Calculated properties

The (11$\bar{2}$0) face of WV$_{6}$O$_{12}$ in R$\bar{3}$ (8.9 Å film) was studied in HSE06, where its net magnetic moment μ equals 0.63 μB/atom.
Within PBEsol, the (11$\bar{2}$0) face of Cu$_{2}$Ag in P3$_{1}$12 (8.4 Å film) is found to have a theoretical bandgap energy of 0.00 eV.
Within r2SCAN, Ta16Ru2C9 in R3m (far pair) is found to have a density of electronic states g(E) within roughly 0.4 eV on either side of the Fermi level of 0.392 states/eV per atom and a pairwise interaction energy ΔE$_{int}$ (positive = repulsive) of -0.004 eV.
The Zn$_{\mathrm{Si}}$ defect in Heusler-type Mn$_{3}$Si (1 in 8) was studied in AM05 (remark: doubtful), where its density of electronic states g(E) within roughly 0.4 eV on either side of the Fermi level equals 0.952 states/eV per atom, its spin polarization near E$_{F}$ equals 75.98 %, its M$_{tot}$ per cell equals 6.122 Bohr magnetons and its largest local magnetic moment (spin contribution) equals 2.537 Bohr magnetons.
The (1 0 0) face of In$_{2}$ScY$_{2}$ in P4/mbm (15.6 Å film) was studied in LDA, where its density of electronic states g(E) within roughly 0.2 eV on either side of the Fermi level equals 1.182 states/eV per atom.
The (1 1 0) face of L21 InPd$_{2}$Ti (9.0 Å film) was studied in optB88-vdW (remark: doubtful: it includes the strain energy of another functional's geometry), where its γ$_{surf}$ equals 1.41 J m⁻².
Within LDA, Bi$_{2}$Pd$_{2}$TeSe in P2$_{1}$ is found to have a density of electronic states g(E) within roughly 0.4 eV on either side of the Fermi level of 0.428 states/eV per atom.
The (100) surface of Hf2Nb3C2N3 in C2/m (4.6 Å film) was studied in optB88-vdW, where its density of electronic states g(E) within roughly 0.2 eV on either side of the Fermi level equals 0.806 states/eV per atom.
Within HSE06, the Cd$_{\mathrm{Bi}}$ defect in BiSn$_{3}$Cu$_{4}$ in Pmm2 (1 in 4) is found to have a substitution energy of -0.13 eV.
The (11$\bar{2}$0) face of CuGdGe in P6$_{3}$/mmc (6.3 Å film) was studied in HSE06, where its density of electronic states g(E) within roughly 0.2 eV on either side of the Fermi level equals 0.429 states/eV per atom, its spin polarization near E$_{F}$ equals -7.99 % and its largest local magnetic moment (spin contribution) equals 7.237 Bohr magnetons.
Within PBEsol, the neutral V$_{\mathrm{O}}$ defect (site 1 of 4) in TiHfGe$_{2}$O$_{8}$ in Imm2 (24-atom cell) is found to have a theoretical energy of the lowest unoccupied state relative to the highest occupied state of 0.169 eV and a theoretical largest E$_{g}$ near the Fermi energy of 0.351 eV.
Within r2SCAN+rVV10, the (0 0 1) face of Ni$_{2}$RhNb in Pmmn (9.2 Å film) is found to have a γ$_{surf}$ of 3.02 J m⁻².
Within r2SCAN, the neutral B$_{\mathrm{i}}$ defect in Ni$_{4}$Mg$_{3}$P$_{4}$ in C2/m (33-atom cell) is found to have a maximum host-atom displacement of 0.568 Å.
Within SevenNet-0 (machine-learned potential), the (10$\bar{1}$0) face of InGeO$_{3}$ in P$\bar{3}$1m (4.6 Å film) is found to have a γ$_{surf}$ of 0.85 J m⁻².
The neutral Cr$_{\mathrm{Ir}}$ defect in Al$_{2}$IrCr in Fm$\bar{3}$m (32-atom cell) was studied in PBEsol+DMFT, where its largest paramagnetic-state d-shell local moment at long times equals 3.160 Bohr magnetons and its largest instantaneous d-shell moment m$_{inst}$ equals 3.436 Bohr magnetons.
Within r2SCAN+SOC, the (11-20) surface of Sc2TeSe in P-6m2 (3.9 Å film) is found to have a theoretical bandgap energy of 0.00 eV.